DFT results

monoclinic InLi₅O₄ (space group P2/m)
functional: r2SCAN
effective mass of electrons: 0.54 m_0

cubic strontium yttrium tantalate (space group Fm-3m)
functional: r2SCAN
effective mass of electrons: 0.64 m_0

monoclinic BiLaO₃ (space group P2₁/c)
functional: r2SCAN
effective mass of electrons: 0.69 m_0

monoclinic FeHCl₄ (space group P2₁/m)
functional: r2SCAN+U+rVV10
effective mass of electrons: 34.00 m_0